Computed values

## orthorhombic Zr2Ni5Ir intermetallic [Pbam, no. 55], 193Ir nuclear gamma resonance (NGR) spectrum
DFT (r2SCAN) results
quadrupolar splitting for Ir: -2.44 mm/s
iridium electric field gradient (V_zz): -15.7 ×10²¹ V/m²
asymmetry parameter η of the Ir EFG tensor: 0.20

## trigonal silver copper nickel fluoride AgCuNiF6 [P-31c, no. 163], temp. 300 K
r2SCAN+U results
frequency below which phonons contribute 50% of κ_L: 55 cm-1
frequency below which phonons contribute 90% of κ_L: 183 cm-1

## Si2N2O [Cmc21], C on N's site next to O on N's site
hybrid DFT (HSE06) results
remark: some electrons of O_N(-3) may be the host's own
complex binding energy (isolated defects minus complex) for n-type limit, E_F = E_c: -1.16 eV

## orthorhombic nickel cobalt telluride NiCoTe2 [Ibam, no. 72]
r2SCAN + SOC results
magnetocrystalline anisotropy coefficient: 0.80 MJ/m³
E_MAE: 0.43 meV per magnetic atom

## V4NiAuC2 [P-6m2], 197Au Mössbauer spectrum
DFT (r2SCAN) results
quadrupolar splitting for Au: -1.80 mm/s
gold electric field gradient (V_zz): -17.0 ×10²¹ V/m²
asymmetry parameter η of the Au EFG tensor: 0.00

## defect chalcopyrite Al2CdTe4 [I-4, no. 82]
r2SCAN+rVV10 and r2SCAN results
polaron effective mass m_p* (holes): 0.79 m_e

## monoclinic FePd2Cu2 intermetallic [C2/m, no. 12]
r2SCAN + SOC results
Fe orbital magnetic moment (spin quantization axis along [0.98 0 1]): 0.058 μ_B
Pd orbital magnetic moment (spin quantization axis along [0.98 0 1]): 0.022 μ_B
Cu orbital magnetic moment (spin quantization axis along [0.98 0 1]): 0.003 μ_B
orbital magnetic moment of iron with spins along the b axis: 0.056 μ_B
orbital magnetic moment of palladium with spins along the b axis: 0.020 μ_B

## orthorhombic FeCo2Al8 intermetallic [Immm, no. 71]
r2SCAN + SOC results
magnetocrystalline anisotropy coefficient: 0.021 MJ/m³
E_MAE: 0.020 meV per magnetic atom